DFT results

Crystal; Case; Method; Remark; Result
Ga2O3 with an amorphous structure; "O atom (bonded to 4 Ga; 3.69 Å from the defect) at an O vacancy holding two H (charge +2; as one H on metal and a hydroxyl; the missing O was bonded to 3 Ga; nearest metals Ga at 1.8 Å, Ga at 1.8 Å, Ga at 2.6 Å, Ga at 3.1 Å and Ga at 3.5 Å)"; r²SCAN; "such values missed their lab check; a learned potential made the glass"; "¹⁷O quadrupolar coupling constant C_Q -4.17 MHz; asymmetry η_Q of the quadrupole coupling tensor 0.56"
amorphous indium gallium oxide with an atomic In:Ga ratio of 2:1; O atom (bonded to 3 In and 1 Ga at 1.87 to 2.64 Å), quenched structure 2, no defects; r²SCAN; "such values missed their lab check; a learned potential made the glass"; "¹⁷O quadrupolar coupling constant C_Q 3.25 MHz; asymmetry η_Q of the quadrupole coupling tensor 0.71"
a-InGaZnO4 (cooling rate 3 K/ps); "O atom (bonded to 2 In, 1 Ga and 1 Zn; 3.59 Å from the defect) at an O vacancy (charge 0; the missing O was bonded to 3 In; nearest metals In at 1.9 Å, In at 2.0 Å, In at 2.1 Å, Zn at 2.9 Å and Ga at 3.4 Å)"; LAK on r²SCAN geometries; "such values missed their lab check; a learned potential made the glass"; ¹⁷O quadrupolar coupling constant C_Q -2.22 MHz
amorphous indium zinc oxide with an atomic In:Zn ratio of 1:5; O atom (bonded to 1 In and 3 Zn at 1.96 to 2.23 Å) (the lower in coupling of 2 such), quenched structure 2, no defects; r²SCAN with semicore states; "such values missed their lab check; a learned potential made the glass"; ¹⁷O quadrupolar coupling constant C_Q -2.99 MHz
amorphous oxide with a metal composition of In:Ga:Zn = 3:1:2; "O atom (bonded to 3 Ga; 3.04 Å from the defect) at interstitial H (charge -1; as a hydroxyl; nearest metals Ga at 2.5 Å, In at 2.8 Å, Zn at 2.8 Å, Zn at 3.2 Å and Ga at 3.3 Å)"; LAK on r²SCAN geometries; "such values missed their lab check; a learned potential made the glass; it may ionize in a larger cell; metals trap two of the electrons, and in HSE06 such forms are almost never as stable as charge +1"; ¹⁷O quadrupolar coupling constant C_Q 5.66 MHz
amorphous oxide with a metal composition of In:Ga:Zn = 4:1:1; "O atom (bonded to 2 In and 1 Ga; 2.69 Å from the defect) at an O vacancy holding two H (charge 0; as two H on metals; the missing O was bonded to 4 In; nearest metals In at 2.2 Å, In at 2.2 Å, In at 2.2 Å, In at 2.3 Å and In at 3.7 Å)"; LAK on r²SCAN geometries; "such values missed their lab check; a learned potential made the glass; includes a lasting rearrangement of the glass"; ¹⁷O quadrupolar coupling constant C_Q 4.43 MHz
amorphous indium zinc oxide with an atomic In:Zn ratio of 1:3; "O atom (bonded to 1 In and 2 Zn; 3.26 Å from the defect) at an O vacancy (charge 0; the missing O was bonded to 1 In and 3 Zn; nearest metals Zn at 1.7 Å, Zn at 1.9 Å, In at 2.2 Å, Zn at 2.4 Å and Zn at 3.1 Å)"; LAK on r²SCAN geometries; "such values missed their lab check; a learned potential made the glass; it may ionize in a larger cell"; ¹⁷O quadrupolar coupling constant C_Q 3.21 MHz
amorphous oxide with a metal composition of In:Ga:Zn = 2:1:1; O atom (bonded to 2 In and 1 Ga at 1.80 to 2.16 Å), quenched structure 5, no defects; r²SCAN with semicore states; "such values missed their lab check; a learned potential made the glass"; ¹⁷O quadrupolar coupling constant C_Q -3.58 MHz
amorphous Ga-Zn oxide (Ga:Zn = 1:5); "O atom (bonded to 2 Ga and 2 Zn; 3.92 Å from the defect) at interstitial H (charge +1; as a hydroxyl; nearest metals Zn at 2.6 Å, Zn at 2.7 Å, Zn at 2.8 Å, Zn at 3.0 Å and Zn at 3.0 Å)"; LAK on r²SCAN geometries; "such values missed their lab check; a learned potential made the glass; includes a lasting rearrangement of the glass; the sign means little, as η is near 1"; ¹⁷O quadrupolar coupling constant C_Q 2.62 MHz
amorphous oxide with a metal composition of In:Ga:Zn = 2:1:3; "O atom (bonded to 1 In and 3 Zn; 3.69 Å from the defect) at interstitial H (charge +1; as a hydroxyl; nearest metals Zn at 2.3 Å, Zn at 2.3 Å, Zn at 2.7 Å, Zn at 2.7 Å and Ga at 2.8 Å)"; LAK on r²SCAN geometries; "such values missed their lab check; a learned potential made the glass"; ¹⁷O quadrupolar coupling constant C_Q 4.53 MHz
amorphous oxide with a metal composition of In:Ga:Zn = 3:1:1; "O atom (bonded to 3 In and 1 Ga; 2.99 Å from the defect) at interstitial H (charge -1; as a hydroxyl; nearest metals In at 2.5 Å, In at 2.6 Å, In at 2.7 Å, Zn at 2.8 Å and In at 2.8 Å)"; LAK on r²SCAN geometries; "such values missed their lab check; a learned potential made the glass; metals trap two of the electrons, and in HSE06 such forms are almost never as stable as charge +1; includes a lasting rearrangement of the glass"; ¹⁷O quadrupolar coupling constant C_Q -2.06 MHz
amorphous oxide with a metal composition of In:Ga:Zn = 5:1:6; O atom (bonded to 2 In and 2 Zn at 1.98 to 2.27 Å), quenched structure 4, no defects; r²SCAN with semicore states; "such values missed their lab check; a learned potential made the glass"; ¹⁷O quadrupolar coupling constant C_Q 2.47 MHz
amorphous oxide with a metal composition of In:Ga:Zn = 1:1:4; O atom (bonded to 4 Zn at 1.90 to 2.07 Å), quenched structure 2, no defects; r²SCAN with semicore states; "such values missed their lab check; a learned potential made the glass"; ¹⁷O quadrupolar coupling constant C_Q -1.69 MHz
amorphous gallium zinc oxide with an atomic Ga:Zn ratio of 1:1; "O atom (bonded to 2 Ga and 1 Zn; 3.02 Å from the defect) at interstitial H (charge +1; as a hydroxyl; nearest metals Ga at 2.4 Å, Ga at 2.6 Å, Zn at 2.6 Å, Zn at 2.6 Å and Zn at 2.6 Å)"; LAK on r²SCAN geometries; "such values missed their lab check; a learned potential made the glass; includes a lasting rearrangement of the glass"; ¹⁷O quadrupolar coupling constant C_Q 5.70 MHz
amorphous indium zinc oxide with an atomic In:Zn ratio of 1:2; "O atom (bonded to 1 In and 3 Zn; 2.86 Å from the defect) at an O vacancy (charge 0; the missing O was bonded to 2 In and 2 Zn; nearest metals In at 2.0 Å, Zn at 2.0 Å, Zn at 2.1 Å, In at 2.4 Å and Zn at 3.4 Å)"; LAK on r²SCAN geometries; "such values missed their lab check; a learned potential made the glass; it may ionize in a larger cell; the sign means little, as η is near 1"; ¹⁷O quadrupolar coupling constant C_Q 2.04 MHz
amorphous oxide with a metal composition of In:Ga:Zn = 5:1:3; "O atom (bonded to 1 In, 1 Ga and 1 Zn; 3.71 Å from the defect) at interstitial H (charge -1; as a hydroxyl; nearest metals Ga at 2.4 Å, Ga at 2.5 Å, In at 2.6 Å, Zn at 3.0 Å and In at 3.1 Å)"; LAK on r²SCAN geometries; "such values missed their lab check; a learned potential made the glass; it may ionize in a larger cell; metals trap two of the electrons, and in HSE06 such forms are almost never as stable as charge +1; includes a lasting rearrangement of the glass"; ¹⁷O quadrupolar coupling constant C_Q 3.90 MHz